Calculated properties

Formula, System, Functional, Remark, Result
4-layer stack of BN in Ab Bc Cb Bc stacking, "sites lettered from the bottom, anions in capitals", optB86b-vdW, not checked against measurements, spacing between the facing atomic planes of layers 1 and 2 (from the bottom) 3.259 Å; spacing between the facing atomic planes of layers 2 and 3 (from the bottom) 3.264 Å; spacing between the facing atomic planes of layers 3 and 4 (from the bottom) 3.271 Å
5-layer stack of MoS2 in AbA BcB CbC AcA CaC stacking, "sites lettered from the bottom, anions in capitals", rev-vdW-DF2, not checked against measurements, spacing between the facing atomic planes of layers 1 and 2 (from the bottom) 3.018 Å; spacing between the facing atomic planes of layers 2 and 3 (from the bottom) 3.040 Å; spacing between the facing atomic planes of layers 3 and 4 (from the bottom) 3.017 Å; spacing between the facing atomic planes of layers 4 and 5 (from the bottom) 3.042 Å
4-layer WSe₂ with AbA CaC AcA CbC stacking, "sites lettered from the bottom, anions in capitals", DFT (LDA), not checked against measurements, spacing between the facing atomic planes of layers 1 and 2 (from the bottom) 3.084 Å; spacing between the facing atomic planes of layers 2 and 3 (from the bottom) 3.072 Å; spacing between the facing atomic planes of layers 3 and 4 (from the bottom) 3.084 Å